First-principles data

## SiCl2OCH(CH3)2* → SiClOCH(CH3)2* + Cl* on C49 TiSi2(021) (Si-terminated, a < c < b setting)
harmonic transition-state theory on r2SCAN+rVV10//rev-vdW-DF2 results
remark: the same calculation in rev-vdW-DF2 missed its lab check on barriers; the barrier may be too low, as DFT didn't follow the whole path
log10 of the forward rate constant in s⁻¹ (200 °C): 8.1
log10 of the forward rate constant in s⁻¹ (300 °C): 8.9
log10 of the forward rate constant in s⁻¹ (400 °C): 9.5
log10 of the backward rate constant in s⁻¹ (300 °C, per site at unit coverages): 4.1

## reaction Al(CH3CH(CH3)O)(N(CH3)2)* → Al(CH3CH(CH3)O)* + N(CH3)2* on Al-terminated γ-TiAl(110)
harmonic transition-state theory on RPBE//rev-vdW-DF2 results
log10 of the forward rate constant in s⁻¹ (200 °C): 5.4
log10 of the forward rate constant in s⁻¹ (300 °C): 6.9
log10 of the forward rate constant in s⁻¹ (400 °C): 8.0
log10 of the backward rate constant in s⁻¹ (300 °C, per site at unit coverages): 9.8

## Ta(NH)Cl4(ads) → TaNCl4(ads) + H(ads) on ε-TaN(10-11) (N termination)
harmonic transition-state theory on rev-vdW-DF2 results
remark: this method missed its lab check on barriers; a bond is so stretched that an adsorbate may be little more than its pieces; the barrier may be far too high, as the path may not begin at the reactant's lowest pose
log10 of the forward rate constant in s⁻¹ (200 °C): -6.9
log10 of the forward rate constant in s⁻¹ (300 °C): -3.5
log10 of the forward rate constant in s⁻¹ (400 °C): -1.2

## surface reaction Ti(NH)I4(ads) → Ti(HI)NI3(ads) on TiN(100) with N/Ti termination
harmonic transition-state theory on optB88-vdW//rev-vdW-DF2 results
remark: the same calculation in rev-vdW-DF2 missed its lab check on barriers; a much lower path may exist; only an estimate, as no saddle converged
log10 of the forward rate constant in s⁻¹ (200 °C): -30.6
log10 of the forward rate constant in s⁻¹ (300 °C): -22.9
log10 of the forward rate constant in s⁻¹ (400 °C): -17.5
log10 of the backward rate constant in s⁻¹ (300 °C): -13.3

## CH3N(CH2)CH3* + O* -> CH3N(CH2)CH2* + OH* on Mo (110)
harmonic transition-state theory on RPBE//rev-vdW-DF2 results
log10 of the forward rate constant in s⁻¹ (200 °C, per site at unit coverages): -1.7
log10 of the forward rate constant in s⁻¹ (300 °C, per site at unit coverages): 0.8
log10 of the forward rate constant in s⁻¹ (400 °C, per site at unit coverages): 2.5
log10 of the backward rate constant in s⁻¹ (300 °C, per site at unit coverages): 7.2

## splitting of CH3NC(CH3)NCH* into co-products CH3CNCH3* and HCN* on the (10-11) face of ruthenium
harmonic transition-state theory on optB88-vdW//rev-vdW-DF2 results
remark: the same calculation in rev-vdW-DF2 missed its lab check on barriers
log10 of the forward rate constant in s⁻¹ (200 °C): 6.2
log10 of the forward rate constant in s⁻¹ (300 °C): 7.3
log10 of the forward rate constant in s⁻¹ (400 °C): 8.1
log10 of the backward rate constant in s⁻¹ (300 °C, per site at unit coverages): 3.2

## the reaction AlCl3* → AlCl2* + Cl* on Al-terminated θ-CuAl2(001) precovered with 15.7 Al per nm², 1.46 nm² cell
harmonic transition-state theory on rev-vdW-DF2 results
remark: this method missed its lab check on clean surfaces' barriers; may be too fast, as any rise to the separated fragments isn't counted
log10 of the forward rate constant in s⁻¹ (200 °C): 10.7
log10 of the forward rate constant in s⁻¹ (300 °C): 11.1
log10 of the forward rate constant in s⁻¹ (400 °C): 11.3
log10 of the reaction probability per collision from the gas (300 °C): 0.0

## the reaction SiH3CH3* → CH3* + SiH3* on Si-terminated tetragonal WSi2(112)
harmonic transition-state theory on RPBE//rev-vdW-DF2 results
remark: the reactant is unbound in this method, so this means little
log10 of the forward rate constant in s⁻¹ (200 °C): -4.0
log10 of the forward rate constant in s⁻¹ (300 °C): -1.4
log10 of the forward rate constant in s⁻¹ (400 °C): 0.4

## elementary step Si2H6(ads) + I(ads) → SiH3SiH2(ads) + HI(ads) on the Si-terminated (10-12) surface of TaSi2
harmonic transition-state theory on r2SCAN+rVV10//rev-vdW-DF2 results
remark: the same calculation in rev-vdW-DF2 missed its lab check on barriers; an adsorbate has partly split; the surface itself rearranges
log10 of the forward rate constant in s⁻¹ (200 °C, per site at unit coverages): -1.7
log10 of the forward rate constant in s⁻¹ (300 °C, per site at unit coverages): 1.0
log10 of the forward rate constant in s⁻¹ (400 °C, per site at unit coverages): 2.9

## the reaction P2* → 2 P* on Al/Ir-terminated IrAl(110)
harmonic transition-state theory on r2SCAN+rVV10//rev-vdW-DF2 results
remark: the same calculation in rev-vdW-DF2 missed its lab check on barriers; an adsorbate's atoms are at most weakly bonded to each other; no saddle, and the path may rise further
log10 of the forward rate constant in s⁻¹ (200 °C): 12.3
log10 of the forward rate constant in s⁻¹ (300 °C): 12.4
log10 of the forward rate constant in s⁻¹ (400 °C): 12.4

## SiBr4* → SiBr3* + Br* on Si-terminated HfSi(210) (b < c < a)
harmonic transition-state theory on rev-vdW-DF2 results
remark: this method missed its lab check on barriers
log10 of the forward rate constant in s⁻¹ (200 °C): 11.7
log10 of the forward rate constant in s⁻¹ (300 °C): 11.9
log10 of the forward rate constant in s⁻¹ (400 °C): 12.0
log10 of the backward rate constant in s⁻¹ (300 °C, per site at unit coverages): -10.0
log10 of the reaction probability per collision from the gas (300 °C): 0.0

## *CHCHC → *C2H2 + *C on β-Mo2N(001) (Mo/N-terminated)
harmonic transition-state theory on rev-vdW-DF2 results
remark: this method missed its lab check on barriers; the surface itself rearranges
log10 of the forward rate constant in s⁻¹ (200 °C): 6.8
log10 of the forward rate constant in s⁻¹ (300 °C): 7.8
log10 of the forward rate constant in s⁻¹ (400 °C): 8.6
log10 of the backward rate constant in s⁻¹ (300 °C, per site at unit coverages): -2.1